Computed values

Calculations on GaAlAsSb in Pmm2, orthorhombic ((001) in-plane biaxial strain of -1%) with PBE yield a lowest optical phonon at the zone centre (negative if imaginary) of 64.73 cm⁻¹.
Calculations on Bi (elemental bismuth) in P63/mmc, hexagonal with LDA yield a density of states within about 0.2 eV of the Fermi level of 0.598 states/eV per atom, a mean Fermi velocity of 11.85 10⁵ m/s and an energy relative to the R-3m structure of 127.4 meV/atom.
With rev-vdW-DF2, we obtain for MnNbS4 in Amm2, orthorhombic ((100) in-plane biaxial strain of +0.8%) a density of states within about 0.4 eV of the Fermi level of 0.492 states/eV per atom, a largest spin moment on one atom of 2.419 μB and a mean in-plane stress, positive in tension of 1.383 GPa.
Calculations on CdZn3Se3Te in Cm, monoclinic (uniaxial strain ∥ [010]: -1.2%) with PBEsol yield a longest distance from Se to its first shell of neighbours of 2.600 Å and a mean transverse strain of 0.364 %.